PBEsol gives BaCa2P2 (P-3m1, #164) (+1.5% [11-20] uniaxial strain) a static permittivity of 16.2.
r2SCAN predicts that NaLiBe2P2 (P-3m1, #164) (in the NaLiBe2As2 lattice) has a static permittivity of 14.6.
r2SCAN+D4 predicts that SbAsN6 (R3) (+1.5% uniaxial strain along [11-20]) (remark: doubtful) has a static permittivity of 13.2.
r2SCAN predicts that Ca4AsSeSCl (I-4m2) (+0.5% uniaxial strain along [100]) has a static permittivity of 12.0.
PBEsol predicts that RbBaSrO6Cl (R3m, #160) (remark: doubtful) has a static permittivity of 11.5.
PBEsol predicts that BaSrSc2Te6 (Cm) (remark: doubtful) has a static permittivity of 19.5.
r2SCAN gives HfTiSi2S8 (I-4m2) (-2.25% uniaxial strain along [100], other dimensions held) a static permittivity of 17.2.
r2SCAN gives BeMg3S4 (I-42m, #121) a static permittivity of 6.8.
PBEsol gives Rb2BaSrSb2 (P-4m2, #115) (remark: doubtful) a static permittivity of 10.1.
r2SCAN predicts that NaLuO2 (P63/mmc, #194) (+2% [1-100] uniaxial strain) has a static permittivity of 14.5.
PBEsol gives Cs2HgSe2 (I4/mmm) a static permittivity of 6.4.
PBEsol gives SrBi2ZrO6 (R-3, #148) a static permittivity of 40.8.
r2SCAN+D4 gives Ga2AlBP4 (Amm2, #38) (remark: doubtful) a static permittivity of 10.8.
r2SCAN gives cubic BaSnO3 (Pm-3m, #221) a static permittivity of 18.3. Measurements on it find a static permittivity of 20 (perovskite, ceramic, 293 K, at 1 MHz).
PBEsol gives CuAl3As2S2 (P-4m2, #115) (remark: doubtful) a static permittivity of 10.5.
r2SCAN predicts that RbNaMgO2 (C2/c, #15) has a static permittivity of 10.5.